Simulation summary

With LDA (VWN), we obtain for Mn2PtNi9 (P-3m1) (remark: doubtful: it includes the strain energy of another functional's geometry) an E_mix (ref. MnNi3 and PtNi3, both Pm-3m) of 20.67 meV per atom.
Calculations on MnPt2Ni9 (P-3m1) with LDA (VWN) (remark: doubtful: it includes the strain energy of another functional's geometry) yield an E_mix (ref. MnNi3 and PtNi3, both Pm-3m) of 11.95 meV per atom.